With hybrid DFT (HSE06), we obtain for the Sn–Hf complex (Sn_Si–Hf_Si) in quartz (silicon dioxide) [P3221] (charge +1, spin 1/2, about C1 symmetry, nucleus: O with 1 Sn at 2.01 Å and 1 Hf at 2.28 Å, with the most spin) a p contribution to the site's PAW-sphere spin magnetisation of 0.729 electrons.

With r2SCAN ΔSCF on r2SCAN+rVV10 geometries, we obtain for a Zr atom (in C9H17N2Zr; bonded to 2 N and 5 C, and to 3 O of the surface) of the adsorbed product of the step O-H* + ZrCp(NMe2)3 → O-Zr(C5H5)(NMe2)2* + HNMe2 on (001)-oriented monoclinic ZrO2 after surface hydroxylation (7.5 × 10¹⁴ OH/cm² in bridging sites) (surface coverage 0.93 nm⁻²) (remark: its lab check passed, but had no case like this; the product may have lower forms; less sure for a transition metal in a compound) a Zr 3d5/2 binding energy shift relative to the substrate peak of -0.58 eV, an initial-state contribution to the Zr 3d5/2 core-level shift relative to the substrate peak of -0.32 eV and a Zr 3d5/2 XPS shift due to final-state effects, measured from the substrate's own peak of -0.26 eV.

Calculations on the reactant complex of the gas-phase abstraction Al(C2H5)3 + Cl → Al(CH3CH)(C2H5)2 + HCl (doublet) with ωB97M-V//ωB97X-D3(BJ) (remark: not checked against measurements) yield an enthalpy minus the summed enthalpies of the isolated reactants, all at 298 K of -238.1 kJ/mol.

With DFT (r2SCAN), we obtain for an O atom (bonded to 1 In and 3 Zn; 2.95 Å from the defect) at an O vacancy holding one H (charge +1; as H on metal; the missing O was bonded to 2 In and 1 Zn; nearest metals Zn at 1.8 Å, In at 2.0 Å, In at 2.3 Å, In at 3.2 Å and Zn at 3.5 Å) in amorphous indium-zinc oxide (1:2 In:Zn) (remark: not checked against measurements; a learned potential made the glass; without the cell's charged background, about 0.2 eV higher per unit of positive charge; with the core hole its sign may differ) an initial-state O 1s core-level shift (CLS) from the mean O binding energy in the defect-free film of 0.08 eV and an O 1s binding energy shift without final-state effects, relative to the same atom in the absence of the defect of 0.20 eV.

With DFT (r2SCAN), we obtain for a Ga atom (bonded to 4 O; 3.96 Å from the defect) at an O vacancy holding one H (charge +1; as H on metal; the missing O was bonded to 2 Ga and 1 Zn; nearest metals Ga at 2.1 Å, Zn at 2.4 Å, Ga at 2.5 Å, Ga at 2.6 Å and Zn at 3.2 Å) in amorphous gallium-zinc oxide (2:1 Ga:Zn) (remark: not checked against measurements; a learned potential made the glass; without the cell's charged background, about 0.2 eV higher per unit of positive charge; with the core hole its sign may differ) an initial-state Ga 1s core-level shift (CLS) from the mean Ga binding energy in the defect-free film of -0.33 eV and a Ga 1s binding energy shift without final-state effects, relative to the same atom in the absence of the defect of 0.07 eV.

Calculations on N on O's site (4.4 Å into the amorphous SiO2 from the electrode's outer plane; nearest its centre are N at 0.0 Å, Si at 1.7 Å and Si at 1.7 Å) in a stack of Ru(0001)/amorphous SiO2/Ru(0001) with an excess of 1.1 O atoms nm⁻² with PBEsol on r2SCAN geometries (remark: atoms' shifts narrowly missed their lab check; one small model of the interface) yield an initial-state O 1s XPS shift produced by the defect at a single atomic site 3.2 Å from its center of -0.56 eV, an initial-state O 1s XPS shift produced by the defect at a single atomic site 3.3 Å from its center of -0.62 eV, an initial-state Si 2p XPS shift produced by the defect at a single atomic site 3.5 Å from its center of -0.72 eV, a defect-induced initial-state Si 2p binding-energy shift for one atom 3.6 Å from the defect center (lower-valued of 2 site types at that distance) of -0.64 eV, a defect-induced ΔEB(Si 2p) (initial state, one atom 3.6 Å from the defect center, higher of 2 distinct values there) of -0.54 eV and an initial-state Si 2p XPS shift produced by the defect at a single atomic site 4.0 Å from its center of -0.58 eV.

Calculations on a Cl atom (bonded to Al of the surface) of the adsorbed product of the step AlCl3 → AlCl2* + Cl* on bare Al(111) (coverage 0.91 per nm²) with PBEsol ΔSCF on r2SCAN+rVV10 geometries (remark: its lab check passed, but had no case like this; the product may have lower forms) yield a BE(Cl 2p3/2) relative to the Fermi edge with single-line experimental calibration of 198.14 eV.

With DFT (r2SCAN), we obtain for a Zn atom (neighbours O at 1.90, 2.05, 2.07 and 2.39 Å; H at 1.64 Å; nearest metal Ga at 2.79 Å; 1.64 Å from the defect) at an O vacancy holding one H (charge -1; as H on metal; the missing O was bonded to 3 Ga and 1 Zn; nearest metals Ga at 1.5 Å, Ga at 1.8 Å, Zn at 2.2 Å, Ga at 2.4 Å and Zn at 3.4 Å) in non-crystalline In–Ga–Zn oxide with [In]:[Ga]:[Zn] = 1:4:1 (remark: such values missed their lab check; a learned potential made the glass; it may ionize in a larger cell; metals trap two of the electrons, and in HSE06 such forms are almost never as stable as charge +1) a nuclear quadrupole coupling constant C_Q of ⁶⁷Zn of -21.5 MHz and an electric field gradient asymmetry parameter of 0.59.

With optB86b-vdW on r2SCAN geometries, we obtain for W at the Si position (W_Si) in palladium silicide [P-62m] (lowest of the nonequivalent sites, elemental-reference or zero-vacancy-energy bounds for the rich limits, equilibrium with other compounds disregarded) (remark: not checked against measurements) a dissolution energy of W from bulk W (Pd-rich) of 1.47 eV and a dissolution energy of W from bulk W (Si-rich) of 3.49 eV.

With r2SCAN+rVV10 on rev-vdW-DF2 geometries, we obtain for an ordered monolayer of the phosphonic acid C6H7O3P (R-PO(OH)2 → RPO3H* + ½ H2, R = phenyl) on bare Nb(110) (remark: this kind of calculation missed its lab check; at one density or more, a packing that reacted further is lower, so the layer may not last; at one density or more, a ring has leant over, and binds through its carbons; at one density or more, a proton has passed between the heads, so the equation gives their average form) a coverage Γ of lowest E per molecule (tested at 3.72, 4.34 and 5.21) of 3.72 molecules/nm².

With HSE06 on r2SCAN geometries, we obtain for an O atom (neighbours Zn at 2.03 Å (which has 3 O), In at 2.15 Å (6 O), In at 2.16 Å (6 O), In at 2.31 Å (6 O); 2.64 Å from the defect) at an O vacancy with one H 2.2 Å away (charge -1; as H on metal; the missing O was bonded to 2 Ga and 1 Zn; the metals nearest to the vacant site are Ga at 1.6 Å, Ga at 1.6 Å, Zn at 2.1 Å, Ga at 3.2 Å and Zn at 3.4 Å) in amorphous InGaZnO4 (cooled at 3 K/ps) (remark: such values missed their lab check; a learned potential made the glass; metals trap two of the electrons, and in HSE06 such forms are almost never as stable as charge +1; the sign means little, as η is near 1) an electric quadrupole coupling constant C_Q of the O-17 nucleus of 2.09 MHz and an electric field gradient asymmetry parameter of 0.95.

Calculations on the etch step (*GeH)(*Si)2Si(OH) + H2O(g) + H2O(g) → (*GeH)(*Si)Si(OH)2 + *SiH + H2O(g) (H2O breaking the Si-Si back bond, with a second H2O as the proton's relay) on (100) surface of Si0.5Ge0.5 whose dimers each carry OH on silicon and H on germanium, on alternate sides of the row (central Si, starting bonds to O/Si/Si/Ge = 1.66/2.35/2.36/2.47 Å, dissociation of the 2.36 Å bond, 1.22 nm² per cell) with HSE06-D3(BJ)//r2SCAN+rVV10 (remark: r2SCAN+rVV10 missed its lab check on barriers; one random arrangement of the alloy) yield a barrier height ΔE‡ above the adsorbed pre-reaction complex of 1.89 eV, a ΔE‡ measured from the separated reactants of 0.64 eV and a transition-state energy relative to the adsorbed products of 1.69 eV.

With hybrid DFT (HSE06), we obtain for Hf on Al's site next to interstitial H in α-Al2O3 [R-3c] (net spin 0 μB at charge +2 and 1 μB at charge +1, in a metastable form at charge +1) (remark: one charge is never the lowest (negative U); the pair isn't bound at some charges; from an extrapolated curve; such barriers missed their lab check, and real ones can be far lower) an Eb,n (classical, CC diagram, q = +2 before capture) of 0.02 eV.

Calculations on an In atom (bonded to 5 O; 3.96 Å from the defect) at interstitial H (charge -1; as H on metal; nearest metals Ga at 1.6 Å, Zn at 1.8 Å, In at 2.5 Å, Zn at 2.7 Å and Ga at 3.1 Å) in non-crystalline In–Ga–Zn oxide with [In]:[Ga]:[Zn] = 4:1:1 with DFT (r2SCAN) (remark: such values missed their lab check, which had only other elements; a learned potential made the glass; usually not the lowest form at this charge; includes a lasting rearrangement of the glass) yield a C_Q(¹¹⁵In) of 252 MHz and an electric field gradient asymmetry parameter of 0.37.

Calculations on migration of the O interstitial in divanadium nitride [P-31m] (3D migration, highest saddle point, O with 6 V neighbours, host N atoms relaxed off-site) with DFT (r2SCAN) yield a smallest ħω of the three localized O modes in a rigid host lattice of 59 meV, a second-lowest of the three local vibrational mode energies of O (host atoms fixed) of 63 meV and a highest of the three localised-mode energies of oxygen (frozen host) of 76 meV.

With HSE06 on r2SCAN geometries, we obtain for an O atom (bonded to 2 Ga and 1 Zn at 1.85 to 1.97 Å) in amorphous gallium-zinc oxide (1:2 Ga:Zn) (pristine structure from quench run 6) (remark: such values missed their lab check; a learned potential made the glass) an electric quadrupole coupling constant C_Q of the O-17 nucleus of 4.96 MHz.

With LAK on r2SCAN geometries, we obtain for a Ga atom (bonded to 4 O; 2.84 Å from the defect) at an O vacancy holding one H (charge -1; as H on metal; the missing O was bonded to 3 Ga; nearest metals Ga at 1.7 Å, Ga at 1.8 Å, Ga at 2.2 Å, In at 3.2 Å and Ga at 3.4 Å) in amorphous indium-gallium oxide (1:5 In:Ga) (remark: such values missed their lab check; a learned potential made the glass; metals trap two of the electrons, and in HSE06 such forms are almost never as stable as charge +1) a ⁷¹Ga quadrupolar coupling constant C_Q of -18.4 MHz.

Calculations on an In atom (bonded to 5 O; 2.56 Å from the defect) at interstitial H (charge -1; as a hydroxyl; nearest metals In at 2.6 Å, In at 2.7 Å, In at 2.7 Å, In at 2.9 Å and In at 3.5 Å) in non-crystalline In2O3 with DFT (r2SCAN) (remark: not checked against measurements; a learned potential made the glass; it may ionize in a larger cell; metals trap two of the electrons, and in HSE06 such forms are almost never as stable as charge +1; includes a lasting rearrangement of the glass; without the cell's charged background, about 0.2 eV higher per unit of positive charge; with the core hole its sign may differ) yield an initial-state In 1s core-level shift (CLS) from the mean In binding energy in the defect-free film of 0.23 eV and an In 1s binding energy shift without final-state effects, relative to the same atom in the absence of the defect of -0.01 eV.

With r2SCAN on r2SCAN+rVV10 geometries, we obtain for an F atom (in F2N; bonded to N; one of 2 alike) of reacted NF3 (split into F2N (on As) and F (on Ga and In)) on bare In0.5Ga0.5As(110) (coverage 0.69 per nm²) (remark: the alloy is an ordered stand-in; other products may be lower) a ground-state Bader charge of F of -0.35 e and a range of initial-state F 1s core-level shifts among like atoms (max − min) of 0.06 eV.

Calculations on an In atom (bonded to 6 O; 2.97 Å from the defect) at an O vacancy holding one H (charge -1; as H on metal; the missing O was bonded to 3 Ga; nearest metals Ga at 2.0 Å, Ga at 2.0 Å, Ga at 2.6 Å, In at 3.2 Å and Ga at 3.3 Å) in amorphous indium-gallium oxide (1:2 In:Ga) with LAK on r2SCAN geometries (remark: such values missed their lab check, which had only other elements; a learned potential made the glass; metals trap two of the electrons, and in HSE06 such forms are almost never as stable as charge +1) yield a C_Q(¹¹⁵In) of -346 MHz.

With RPBE, we obtain for O diffusion along the Σ7 (21-30)[0001] symmetric tilt grain boundary in hcp Ru (remark: the same calculation in r2SCAN missed its lab check) a substitutional O energy relative to the most stable O site there of 0.35 eV and an energy of O in the interstitial position above its ground-state configuration there of 0.00 eV.

Calculations on an O atom (bonded to 3 In and 1 Zn; 2.90 Å from the defect) at an O vacancy with one H 3.9 Å away (charge -1; as H on metal; the missing O was bonded to 2 Ga and 1 Zn; the metals nearest to the vacant site are Ga at 1.3 Å, Ga at 2.1 Å, In at 2.1 Å, Ga at 3.3 Å and Ga at 3.4 Å) in non-crystalline In–Ga–Zn oxide with [In]:[Ga]:[Zn] = 1:2:1 with DFT (r2SCAN) (remark: not checked against measurements; a learned potential made the glass; metals trap two of the electrons, and in HSE06 such forms are almost never as stable as charge +1; without the cell's charged background, about 0.2 eV higher per unit of positive charge; with the core hole its sign may differ) yield an initial-state O 1s core-level shift (CLS) from the mean O binding energy in the defect-free film of 0.15 eV and an O 1s binding energy shift without final-state effects, relative to the same atom in the absence of the defect of -0.13 eV.

With DD-r2SCAN, we obtain for Sn at the La position (Sn_La) in A-type lanthanum(III) oxide (total magnetization (μB): 1 for q = 0, 0 for q = -1) (remark: one charge is never the lowest (negative U); such values missed their lab check) a vertical emission energy for recombination of a conduction band electron with the defect in charge state 0 of 1.47 eV and an E_abs for electron photoemission to the conduction band from q = -1 (vertical) of 4.10 eV.

With r2SCAN on r2SCAN+rVV10 geometries, we obtain for reacted Si2Cl6 (split into ClSi (on Ta), 5 × Cl (on Ta) and Si (on Ta)) on uncovered (110) face of tantalum (surface coverage 0.81 nm⁻²) (remark: other products may be lower) a work function after adsorption of 4.78 eV.

With rev-vdW-DF2, we obtain for the band of the Hf-N stretch of N bonded to two C and Hf (mixed with the rock of CH3 bonded to C; 3 modes per cell) at the reacting site after the step Si-H* + Hf(NEtMe)4 → Si-Hf(NEtMe)3* + HNEtMe on Si(100)-(2×1):H with one H bonded to each Si of every dimer (1.2 nm² supercell) (remark: the product may have lower forms) an intensity-weighted band centre (harmonic) of 565 cm-1.

Calculations on extra In atom at an interstitial site near the amorphous Al2O3/amorphous InGaZn4O7 interface (1.6 Å past interface 2 into the amorphous InGaZn4O7, for q = +3 bound to 5 O, for q = +1 bound to 4 O + 1 Zn) with TASK (remark: one site in one model; the glass itself may hold the carrier; includes a wider rearrangement of the stack; the defect moves or rebonds away from this site; not converged with the cell's size; its depth differs with its charge; the same calculation in HSE06 missed its lab check) yield a thermodynamic charge-state transition energy (+3/+1) measured from the valence band top of amorphous InGaZn4O7 of 1.92 eV.

Calculations on the In–Ga complex (In_Sn–Ga_Sn) in rutile stannic oxide [P42/mnm] (charge -1, spin 1/2, about Cs symmetry, nucleus: O with 1 Ga at 2.13 Å, 1 Sn at 2.16 Å and 1 In at 2.28 Å, with the most spin) with DD-PBE0 on HSE06 geometries yield an a_iso(¹⁷O) of -50.8 MHz, a ¹⁷O dipolar hyperfine coupling T (A∥ = a_iso + 2T) of -133 MHz, a nuclear quadrupole coupling constant of ¹⁷O of -13.8 MHz and a Voronoi spin population of the atom of 0.915 electrons.

Calculations on the reaction H2O(g) + C2H5* → OH* + C2H6(g) (exchange with a surface group; the molecule's H atom bonds to the surface group's C atom, and the rest of the molecule stays on the surface) at a surface In atom on H/InN(0001), with the reaction site excluded from the H coverage (H coverage of 3/4 monolayer, adjacent In-H group, surface supercell of 1.30 nm²) with r2SCAN+rVV10 yield a Bader charge of the reacting In atom at the transition state of 1.53 e, a Bader charge of the reacting C atom at the transition state of -0.41 e, a Bader charge of the reacting O atom at the transition state of -1.21 e and a Bader charge of the reacting H atom at the transition state of 0.45 e.

With harmonic transition-state theory on rev-vdW-DF2, we obtain for the reaction Rh(acac)(cod)* → Rh(acac)* + cod* on Rh(111) precovered with 5.7 NH per nm² (1.57 nm² cell, acac: acetylacetonate, cod: 1,5-cyclooctadiene) (remark: this method missed its lab check on clean surfaces' barriers; only an estimate, as no saddle converged; may be too fast, as any rise to the separated fragments isn't counted) a log10 k_fwd (s⁻¹) at 200 °C of -6.4, a log10 k_fwd (s⁻¹) at 300 °C of -2.7 and a log10 k_fwd (s⁻¹) at 400 °C of 0.0.

Calculations on the band of the O-H stretch of hydrogen-bonded OH bonded to two Hf (the higher in wavenumber of 2 such; one mode per cell) at the reacting site after the step O-H* + O-HfCl3* → (O)2HfCl2* + HCl (earlier: HfCl4 binds at O-H and loses Cl as HCl; one surface proton had also moved) on (001) facet of monoclinic HfO2 hydroxylated to 7.6 bridging OH sites per nm² (1.1 nm² supercell) with r2SCAN+rVV10 (remark: the product may have lower forms) yield a mean length of the bonds involved in the stretch of 0.985 Å, a Cartesian force constant of the bonded pair projected onto the bond axis of 38.8 eV/Å² and a H···O hydrogen bond distance of 1.88 Å.

Calculations on Si–Ge oxidation by ClO⁻(aq) in SiGe modeled as the Si(GeH3)3-GeH3 cluster (etchant conc. 1 M, single-step oxidation, 3 added explicit H₂O) with ωB97M-V/SMD//B3LYP-D4 (remark: this method missed its lab check; only the oxidant's O transfer was searched, and its Cl transfer may be much faster; ωB97M-V's barriers for Ge and SiGe are far above those from measured etch rates) yield a maximum Gibbs energy rise from the reactants or any minimum to a later transition state at 25 °C of 74.8 kJ/mol, a log10 of the reaction rate per bond in 1/s from the Eyring equation at 25 °C with 1 M etchant of -0.3 and a common logarithm of the per-bond second-order rate constant k2 in L mol⁻¹ s⁻¹ (Eyring theory, 25 °C, infinite dilution) of -0.3.

With DFT (r2SCAN), we obtain for an O atom (bonded to 4 Zn at 1.90 to 2.18 Å) in amorphous gallium-zinc oxide (1:1 Ga:Zn) (pristine structure from quench run 8) (remark: such values missed their lab check; a learned potential made the glass) an electric quadrupole coupling constant C_Q of the O-17 nucleus of 3.07 MHz and an electric field gradient asymmetry parameter of 0.58.